When a Ga atom (bonded to 5 O; 3.87 Å from the defect) at an O vacancy holding two H (charge 0; as two H on metals; the missing O was bonded to 2 Ga and 1 Zn; nearest metals Ga at 1.7 Å, Zn at 2.6 Å, Ga at 2.6 Å, Ga at 3.1 Å and Ga at 3.1 Å) in amorphous In-Ga-Zn oxide (In:Ga:Zn = 1:2:1) is calculated with HSE06 on r2SCAN geometries (remark: such values missed their lab check; a learned potential made the glass; includes a lasting rearrangement of the glass), the quadrupole coupling C_Q of ⁷¹Ga is 14.7 MHz.
When an ordered monolayer of the phosphonic acid C18H39O3P (R-PO(OH)2 → RPO3* + H2, R = octadecyl) on bare NiAl(110) (3.46 molecules per nm², 2 per cell) is calculated with optB88-vdW on rev-vdW-DF2 geometries (remark: this kind of calculation missed its lab check; such changes were mostly too negative; noisy by about 0.05 eV; the molecules pull a cation off the surface, and may etch it), the change in work function on coating is -1.69 eV.
We ran ωB97M-V/SMD//B3LYP-D4 on B–N bond cleavage in B(NH2)2–NHB(NH2)2 (cluster model of BN) by aqueous F⁻ (3 extra explicit H2O, [etchant] = 1 M, associative pathway) (remark: this method missed its lab check) and found that its gas-phase electronic part of the Gibbs energy barrier at 25 °C is 169.5 kJ/mol, its continuum solvation part of the Gibbs energy barrier at 25 °C is -117.1 kJ/mol, its zero-point part of the Gibbs energy barrier at 25 °C is 8.8 kJ/mol, its thermal enthalpy part of the Gibbs energy barrier at 25 °C is -4.9 kJ/mol and its entropic (-TΔS) part of the Gibbs energy barrier at 25 °C is 63.9 kJ/mol.
We ran HISS on N on O's site next to a vacancy of Zn in InGaZnO4 in P2/m (with its cations ordered, on the O site with 2 Ga + 2 Zn neighbours at a mean 1.99 Å, net spin 1 μB at charge +2 and 2 μB at charge +1, in a metastable form at charge +2) (remark: the same atoms are lower as another defect; such values missed their lab check) and found that its vertical emission energy if radiative (electron capture at charge +2) is 0.24 eV and its vertical photoionization energy (hole release from charge +2) is 3.80 eV.
We ran HSE06 + transition-state theory with a kT/h prefactor on a threefold-coordinated Si with two C and one O neighbours near the SiO2/3C-SiC(001) interface (0.8 Å into the 3C-SiC from interface 1, total charge 0, reaction: Si• + H2O → Si-OH + H) (remark: one path at one site in one model; the bonds that change differ from those named; a higher saddle may be missing; not checked against measurements) and found that its log10 of the zero-point-corrected forward rate per second (at 125 °C) is -15.1 and its log10 of the zero-point-corrected forward rate per second (at 400 °C) is -3.4.
When an In atom (bonded to 6 O at 2.05 to 2.38 Å) in amorphous oxide of In and Zn in the atomic ratio 2:1 (quenched structure 3, no defects) is calculated with HSE06 on r2SCAN geometries (remark: such values missed their lab check, which had only other elements; a learned potential made the glass), the quadrupole coupling C_Q of ¹¹⁵In is 207 MHz.
When Si (Fd-3m) with S on 3.12% of the Si sites (1.5×10²¹ cm⁻³) (periodic array of neutral dopants, at the undoped r2SCAN lattice, no spin-orbit coupling) is calculated with r2SCAN meta-GGA (remark: not checked against measurements; its carriers are neither clearly free nor bound), the shift of the valence band edge on doping (aligned at the host's cores) is -0.188 eV, the spectral weight kept by the valence band edge is 91 % and the share of the valence band edge on S is 3.1 %.
When a Ga atom (with a share of the trapped electrons; neighbours O at 1.86, 2.02 and 2.02 Å; nearest metal In at 2.64 Å; 4.79 Å from the defect) at interstitial H (charge -1; as a hydroxyl; nearest metals Ga at 2.4 Å, Ga at 2.5 Å, Ga at 2.8 Å, In at 2.9 Å and In at 3.2 Å) in amorphous oxide of In and Ga in the atomic ratio 1:2 is calculated with r2SCAN meta-GGA (remark: a learned potential made the glass; metals trap two of the electrons, and in HSE06 such forms are almost never as stable as charge +1; includes a lasting rearrangement of the glass), the gain of s electrons in the atom's sphere (relative to the same atom without the defect) is 0.13.
When an oxygen vacancy defect paired with a niobium-on-hafnium substitution in monoclinic hafnium dioxide in P2_1/c (lowest-energy configuration for each charge state) is calculated with r2SCAN meta-GGA (remark: not checked against measurements), the relaxation volume (charge +1, Fermi level at the valence band top) is -4.2 Å³, the relaxation volume (charge +1, Fermi level at the conduction band bottom) is -3.3 Å³, the slope of the formation energy with tensile biaxial strain in the (001) plane (charge +1, Fermi level at the valence band top) is 89 meV/% and the slope of the formation energy with tensile strain under uniaxial stress along [100] (charge +1, Fermi level at the valence band top) is 55 meV/%.
When the aqueous cleavage of the Si-Si bond of Si(OH)F-Si on an edge of a ten-atom cage cut from silicon and capped with H, as on a (100) face (a cluster model of silicon) by acid hydrolysis with H3O⁺ (3 extra explicit H2O, [etchant] = 1 M, associative pathway) is calculated with ωB97M-V/SMD//B3LYP-D4 (remark: this method missed its lab check; probably too high, as the hydronium must stay beside the bond), the electronic energy of the reactant complex relative to the separated reactants is -37.4 kJ/mol, the electronic energy of the first transition state relative to the separated reactants (Si-O forms) is 0.4 kJ/mol, the electronic energy of the first intermediate relative to the separated reactants (adduct) is -10.7 kJ/mol, the electronic energy of the second transition state relative to the separated reactants (H transfer) is 24.2 kJ/mol, the electronic energy of the second intermediate relative to the separated reactants (adduct) is 23.6 kJ/mol and the electronic energy of the third transition state relative to the separated reactants (Si-Si breaks) is 48.3 kJ/mol.
We ran r2SCAN meta-GGA on an O atom (bonded to 3 In and 1 Zn; 2.86 Å from the defect) at an O vacancy with one H 2.8 Å away (charge -1; as H on metal; the missing O was bonded to 1 In, 1 Ga and 2 Zn; the metals nearest to the vacant site are Ga at 1.5 Å, In at 1.8 Å, Zn at 2.7 Å, Zn at 2.9 Å and Zn at 3.0 Å) in non-crystalline In–Ga–Zn oxide with [In]:[Ga]:[Zn] = 3:1:2 (remark: such values missed their lab check; a learned potential made the glass; it may ionize in a larger cell; metals trap two of the electrons, and in HSE06 such forms are almost never as stable as charge +1) and found that its quadrupole coupling C_Q of ¹⁷O is 2.36 MHz and its field-gradient asymmetry η is 0.60.
When an O atom (neighbours Ga at 1.88 Å (which has 4 O), In at 2.09 Å (6 O), In at 2.28 Å (5 O)) in amorphous In-Ga-Zn oxide (In:Ga:Zn = 3:2:1) (defect-free, quenched sample 5) is calculated with LAK ΔSCF on r2SCAN geometries (remark: not checked against measurements; a learned potential made the glass), the core-level O 1s binding-energy shift (relative to its element's mean in the defect-free film) is -0.08 eV.
When the reaction O-Mn(C5H5)* + NH3 → O-Mn(NH2)* + CpH (co-reactant's ligand exchange; following O-H* + MnCp2 → O-Mn(C5H5)* + CpH; the grafted Mn is bonded to one O and one OH of the surface) on α-cristobalite SiO2(101) with 4.9 single silanols per nm² (1.63 nm² cell) is calculated with transition-state theory on r2SCAN+rVV10 (remark: this method missed its lab check on barriers; the products lie above the transition state; the reference surface isn't in its lowest form), the log10 of the rate constant of crossing the barrier in s⁻¹ (from the adsorbed state, 400 °C) is 3.5.
We ran HSE06-D3(BJ)//r2SCAN+rVV10 on the reaction Sc(tfac)2* + F* + Htfac(g) → Sc(tfac)3* + HF(g) (tfac = trifluoroacetylacetonate) at a top Sc atom (originally bonded to 5 F) on (100) ScF3 at the fivefold site (A = 1.62 nm² per surface cell) (remark: not checked against measurements; a state may be metastable; crowded by its periodic images; includes a rearrangement of the surface) and found that its reaction energy of the ligand's uptake is 1.51 eV.
When a Ga atom (bonded to 4 O at 1.81 to 1.87 Å) (the lower in coupling of 2 such) in amorphous oxide of In and Ga in the atomic ratio 1:5 (quenched structure 6, no defects) is calculated with HSE06 on r2SCAN geometries (remark: such values missed their lab check; a learned potential made the glass), the quadrupole coupling C_Q of ⁷¹Ga is -16.2 MHz.
We ran r2SCAN meta-GGA on iodine on a lattice site in diamond-cubic germanium in Fd-3m and found that its unpaired electrons (charge -1) is 0.0.